Simulation summary

formula & system & method & remark & N···N distance in the TS, breaking bond [Å] & magnitude of the imaginary frequency at the transition state in the rigid-slab approximation [cm^-1] & transition-state net Bader charge of the adsorbate [e] & ΔE$_{ZPE}$‡ for the forward reaction [eV] \\
\hline
reaction N2H4* → 2 NH2* on Ir(111) precovered with 1.9 hfac per nm² & 1.61 nm² cell, hfac: hexafluoroacetylacetonate & rev-vdW-DF2 & the barrier may be too low, as DFT didn't follow the whole path & 2.14 & 160 & 0.02 & -0.15 \\
reaction N$_2$O* → NO* + N* on Ru(0001) precovered with 0.6 p-cymene per nm² & 1.59 nm² cell, cymene: p-cymene & rev-vdW-DF2 & - & 1.64 & 330 & -1.25 & -0.02 \\